When tetragonal AgCl₇Cs₂ in I4/mmm (+2.4% [001] uniaxial strain, lateral dimensions fixed) is calculated with r2SCAN (remark: doubtful), the orientationally averaged electronic relative permittivity εr,∞ is 4.519 and the n_avg (long-wavelength limit, mean over directions) is 2.126. We ran SevenNet-l3i5 (machine-learned potential) on tetragonal Al₃NiRhRu in P4mm and found that its B0 is 198 GPa.